Q: What does PBEsol give for rhombohedral CuCo₃MnZr [No. 160]?
A: The energy of mixing from ZrCo4Cu and ZrMn4Cu in the F-43m structure is -17.70 meV/atom, the Poisson's ratio (Hill average) is 0.297, the longitudinal speed of sound in a polycrystal is 5.803 km/s, the transverse speed of sound in a polycrystal is 3.120 km/s and the elastic Debye temperature is 447.9 K.